{"compound": "Mg2InN(11-20) slab", "space_group": "R-3m", "system": "9.6-Å-thick slab", "method": "r2SCAN+D3(BJ)-ATM", "work function [eV]": 3.83}
{"compound": "Sc3C", "space_group": "R-3m", "system": "(11-20) surface, 8.2 Å film", "method": "r2SCAN+rVV10", "work function [eV]": 3.19}
{"compound": "GaAl5", "space_group": "P-6m2", "system": "(11-20) surface, 7.1 Å film", "method": "DFT-HSE06", "work function [eV]": 4.13}
{"compound": "Ir2Si(111) slab", "space_group": "Fm-3m", "system": "12.9-Å-thick slab", "method": "DFT-r2SCAN", "work function [eV]": 5.26}
{"compound": "Fe3Ir(100) slab", "space_group": "Pmmn", "system": "6.0-Å-thick slab", "method": "DFT-HSE06", "remark": "doubtful: the result may owe much to the strain of another method's geometry", "work function [eV]": 4.89}
{"compound": "HfPd2Ag", "space_group": "P4/mmm", "system": "(110) surface, 7.2 Å film", "method": "DFT-PBEsol", "work function [eV]": 4.50}
{"compound": "YCu2Zn(100) slab", "space_group": "Pnma", "system": "6.8-Å-thick slab", "method": "HSE12+SOC", "work function [eV]": 4.12}
{"compound": "TiNb3CN3(11-20) slab", "space_group": "R3m", "system": "7.7-Å-thick slab", "method": "DFT-PBEsol", "work function [eV]": 3.69}